{"compound": "amorphous In-Zn oxide (In:Zn = 2:1)", "system": "In atom (bonded to 6 O; 3.06 Å from the defect) at interstitial H (charge +1; as a hydroxyl; nearest metals Zn at 2.5 Å, In at 2.6 Å, In at 2.7 Å, In at 3.1 Å and Zn at 3.1 Å)", "method": "HSE06 on r²SCAN geometries", "remark": "such values missed their lab check, which had only other elements; a learned potential made the glass; includes a lasting rearrangement of the glass", "¹¹⁵In quadrupolar coupling constant C_Q [MHz]": -261}